Simulation summary

Task: estimate the rVV10 result for nickel(II) perrhenate (space group P-3m1) (+3% biaxial strain in the (0001) plane).
Answer: largest on-site spin moment 1.639 Bohr magnetons, strain energy Es 7.329 meV per atom and mean in-plane stress σ∥ (positive = tensile) 2.487 GPa

Q: What does r2SCAN+rVV10 give for LaNiAl2 (space group Cmcm)?
A: The calculated electronic band gap is 0.00 eV.

Q: What does HSE06 give for AlGa3N2Sb2 (space group Pmm2)?
A: The mean density of states in a window of roughly ±0.2 eV centred on EF is 0.209 states/eV per atom.

Task: estimate the QSGW result for AsBaO6SrY (space group F-43m).
Answer: calculated direct band gap 7.120 eV

Q: What does PET-MAD-S 1.6 (machine-learned potential) give for F4Fr2H2InK (space group I4/mmm)?
A: The lowest zone-center optical phonon frequency (negative if imaginary) is 43.58 cm⁻¹.

Q: What does PBEsol give for RuCu3Ni2 (space group P3m1)?
A: The net magnetization is 0.17 μ_B/atom.

Q: What does PET-OMAD-S (machine-learned potential) give for CaLaBiTe (space group R3m)?
A: The lowest zone-center optical phonon frequency (negative if imaginary) is 80.57 cm⁻¹.

Task: estimate the r2SCAN+D4 result for lithium aluminum diselenide (space group I-42d) (remark: without LO-TO splitting).
Answer: highest-frequency Γ mode without LO–TO splitting 387 cm⁻¹

Task: estimate the ωB97X result for CaSe3 (space group Aea2) (on the lattice of CaS3) (remark: doubtful).
Answer: calculated direct band gap 5.313 eV

Q: What does optB88-vdW give for AsCs2In (space group Amm2)?
A: The lowest zone-center optical phonon frequency (negative if imaginary) is 34.62 cm⁻¹.

Task: estimate the PBEsol result for K2Mg2PSb (space group P2_1/m) (2 + 2 superlattice).
Answer: V/N 28.0 Å3/atom

Task: estimate the r2SCAN+D3(BJ)-ATM result for Ba2O8Sn3 (space group C2/m).
Answer: V/N 16.1 Å3/atom

Q: What does SOGGA11 give for As4In5P (space group I-4m2) (-1.2% biaxial strain in the (001) plane) (remark: doubtful: the gap is so narrow that the bands may be crossed or inverted)?
A: The calculated electronic band gap is 0.04 eV.

Task: estimate the MACE-MPA-0 (machine-learned potential) result for Cu2W (space group P6/mmm).
Answer: V/N 13.1 Å3/atom

Task: estimate the r2SCAN+D3(BJ)-ATM result for BiCd2P3Si2 (space group C2).
Answer: orientationally averaged effective hole mass (harmonic average) 0.174 mₑ

Task: estimate the PBEsol result for ZnIn2Se4 (space group P-42m) (+2% biaxial strain in the (001) plane).
Answer: strain energy Es 3.089 meV per atom and mean in-plane stress σ∥ (positive = tensile) 0.907 GPa

Task: estimate the HSE06+D3(BJ) result for Ga2S2Se3 (space group Cm) (remark: doubtful: the cell and its end members may not have kept one structure).
Answer: mixing energy relative to Ga2Se5 and Ga2S5 in the C2/m structure 38.42 meV per atom

Task: estimate the r2SCAN result for HfAuAl (space group P-6m2).
Answer: ΔEf -0.61 eV per atom

Task: estimate the vdW-DF-cx result for RbCuS (space group P63/mmc) (remark: without LO-TO splitting).
Answer: highest-frequency Γ mode without LO–TO splitting 263 cm⁻¹

Q: What does r2SCAN give for PbSe4Sr4Te (space group I4/m)?
A: The lowest zone-center optical phonon frequency (negative if imaginary) is 43.57 cm⁻¹, the average ε∞ is 6.517, the n∞ (orientational average) is 2.553 and the optical birefringence (extraordinary minus ordinary) is 0.454.

Q: What does PET-MAD-S 1.6 (machine-learned potential) give for Ti4RuPtSi4 (space group C2/m)?
A: The ΔEf is -0.85 eV per atom.

Q: What does HSE06 give for Ag4Pt5 (space group I4/mmm)?
A: The ΔEf is 0.00 eV per atom.

Task: estimate the HSE06 result for Al2Ru3W (space group P4/mmm).
Answer: V/N 13.7 Å3/atom

Q: What does r2SCAN give for AsCaMg2P (space group P-3m1) (2 + 2 superlattice)?
A: The theoretical density is 2.886 g/cm³, the average nearest-neighbour interatomic distance is 2.690 angstrom, the a-axis length is 4.287 angstrom, the lattice parameter c is 14.07 angstrom, the avg. distance from As to its 7 NNs is 2.821 angstrom and the avg. distance from P to its 7 NNs is 2.787 angstrom.